First-principles data

1. Hg2CuTlF8 [#2]: DFT-r2SCAN formation energy from the elements -1.71 eV per atom